Simulation summary

TASK on r²SCAN+rVV10 geometries predicts that γ-InSe (R3m) with 6.25 % of the Se atoms substituted by N, i.e. 1.1×10²¹ N per cm³ (bulk layered crystal, neutral dopants (q = 0) in a periodic array, site coordinated by 3 In in the higher-z half of its layer, cell vectors fixed at the undoped r2SCAN+rVV10 lattice, site symmetry 3m, no spin-orbit interaction) (remark: not checked against measurements; another form is close in energy, and other methods may prefer it; its carriers are neither clearly free nor bound; the valence band edge is ill-defined) has a dopant-induced shift ΔE of the lowest-lying sublevel of the minority-spin valence-band edge of -0.688 eV, a share of the valence-band-edge spectral weight in its lowest-energy split component (minority spin) of 28 %, a shift of the second-lowest minority-spin VBM-derived level upon doping of 0.373 eV and a spectral weight of the second-lowest VBM-derived level (minority spin) of 64 %. LAK on r²SCAN geometries gives the 3C polytype of SiC (F-43m) with lead substituting for 6.25% of the carbon at a dopant density of 3.0×10²¹ cm⁻³ (without spin-orbit coupling, periodic arrangement of neutral dopant atoms, undoped bulk r2SCAN cell dimensions) (remark: not checked against measurements; the doped cell is a semimetal; the valence band edge is ill-defined) a doping shift ΔE_v of the lowest-energy component of the split VB edge of -0.613 eV, a spectral weight in the lowest-energy level arising from valence band edge splitting of 61 %, an energy of the second-lowest VBM-derived level in the doped crystal relative to the undoped VBM of 1.487 eV and a SW of the 2nd-lowest VBM sublevel of 31 %. TASK on r²SCAN geometries gives MgZnO₂ in space group Pmc2₁ with 3.12% Nb substitution on the Mg sublattice, 6.6×10²⁰ cm⁻³ (ordered alloy supercell, periodic charge-neutral doping, pristine r2SCAN lattice constants, SOC not included) (remark: not checked against measurements) a ΔE_VBM (doped − undoped, lowest sublevel, maj. spin) of -0.044 eV, a share of the majority-spin VBM spectral weight carried by the lowest split level of 28 %, a dopant-induced shift ΔE of the second-lowest sublevel of the majority-spin valence-band edge of 0.012 eV and a share of the valence-band-edge spectral weight in its second-lowest split component (majority spin) of 61 %. HSE06 on r²SCAN geometries predicts that 4H-SiC (P63mc) with Bi on 1.56% of the C sites (7.6×10²⁰ cm⁻³) (periodic array of neutral dopants, site beside 4 Si (hexagonal), at the undoped r2SCAN lattice, site symmetry 3m, no spin-orbit coupling) (remark: not checked against measurements; another form is close in energy, and other methods may prefer it; the valence band edge is ill-defined) has a doping shift ΔE_v of the lowest-energy component of the split VB edge of -0.172 eV, a spectral weight in the lowest-energy level arising from valence band edge splitting of 68 %, an energy of the second-lowest VBM-derived level in the doped crystal relative to the undoped VBM of 0.552 eV and a SW of the 2nd-lowest VBM sublevel of 28 %. HSE06 on r²SCAN geometries predicts that InN (P63mc) with Te on 6.25% of the N sites (2.0×10²¹ cm⁻³) (periodic array of neutral dopants, at the undoped r2SCAN lattice, no spin-orbit coupling) (remark: not checked against measurements) has a doping shift ΔE_v of the lowest-energy component of the split VB edge of -0.287 eV, a spectral weight in the lowest-energy level arising from valence band edge splitting of 29 %, an energy of the second-lowest VBM-derived level in the doped crystal relative to the undoped VBM of 0.210 eV and a SW of the 2nd-lowest VBM sublevel of 56 %. HSE06 on r²SCAN geometries gives cubic SrTiO3 (Pm-3m) with F on 4.17% of the O sites (2.1×10²¹ cm⁻³) (periodic array of neutral dopants, at the undoped r2SCAN lattice, no spin-orbit coupling) (remark: not checked against measurements; forms that distort the whole host were lower) a ΔE_VBM (doped − undoped, lowest sublevel, maj. spin) of -0.497 eV, a share of the majority-spin VBM spectral weight carried by the lowest split level of 11 %, a dopant-induced shift ΔE of the second-lowest sublevel of the majority-spin valence-band edge of -0.368 eV, a share of the valence-band-edge spectral weight in its second-lowest split component (majority spin) of 11 %, a majority-spin shift on doping of the third-lowest sublevel of the split valence band edge of -0.071 eV and a majority-spin weight of the third-lowest level split from the VBM of 40 %. r2SCAN meta-GGA predicts that CdTe (F-43m) with Sb on 1.56% of the Te sites (2.3×10²⁰ cm⁻³) (periodic array of neutral dopants, at the undoped r2SCAN+rVV10 lattice, no spin-orbit coupling) (remark: not checked against measurements; its carriers are neither clearly free nor bound; the valence band edge is ill-defined) has a doping shift ΔE_v of the lowest-energy component of the split VB edge of -0.168 eV, a spectral weight in the lowest-energy level arising from valence band edge splitting of 26 %, an energy of the second-lowest VBM-derived level in the doped crystal relative to the undoped VBM of 0.111 eV and a SW of the 2nd-lowest VBM sublevel of 73 %. LAK on r²SCAN+rVV10 geometries gives 2H-MoTe₂ (P63/mmc) with a substitutional Sb_Te density of 5.4×10²⁰ cm⁻³ (2.08% of the Te sublattice) (layered bulk, periodic dopants (q = 0), undoped r2SCAN+rVV10 cell, w/o SOC) (remark: not checked against measurements) a doping shift ΔE_v of the lowest-energy component of the split VB edge of -0.312 eV, a spectral weight in the lowest-energy level arising from valence band edge splitting of 11 %, an energy of the second-lowest VBM-derived level in the doped crystal relative to the undoped VBM of 0.092 eV and a SW of the 2nd-lowest VBM sublevel of 88 %. TASK on r²SCAN+rVV10 geometries predicts that 2H-MoTe₂ (P63/mmc) with a substitutional P_Te density of 4.1×10²⁰ cm⁻³ (1.56% of the Te sublattice) (layered bulk, periodic dopants (q = 0), undoped r2SCAN+rVV10 cell, w/o SOC) (remark: not checked against measurements; its carriers are neither clearly free nor bound; the valence band edge is ill-defined) has a dopant-induced shift ΔE of the lowest-lying sublevel of the minority-spin valence-band edge of -0.187 eV, a share of the valence-band-edge spectral weight in its lowest-energy split component (minority spin) of 48 %, a shift of the second-lowest minority-spin VBM-derived level upon doping of 0.272 eV and a spectral weight of the second-lowest VBM-derived level (minority spin) of 50 %.